Calculated properties

Formula & Symmetry & Case & experimental value & Method & Result \\
\hline
tetragonal AlW5 & P4/mmm & on the lattice of Cr5Al & - & DFT-r2SCAN & lowest Γ-point phonon frequency excluding acoustic modes (imaginary reported as negative) 89.50 cm⁻¹ \\
hexagonal BaBr2 & P-62m & - & BaBr2 (Pnma): density 4781 kg/m³ (297 K) & DFT-r2SCAN & unit cell dimension a 8.543 Å; length of lattice vector c 4.882 Å; mass per unit volume 4.797 g/cm^3; mean distance to the closest neighbouring atom 3.322 Å; average distance from Br to its 4 nearest neighbors 3.397 Å \\